Within r2SCAN, AlB2-type ThAl$_2$ is found to have a density of 6.75 g/cm³, a cohesive energy of 4.88 eV/atom and a states at Fermi level of 0.15 per eV per atom. Measurements on it find a density of 6.822 g/cm³ (X-ray density).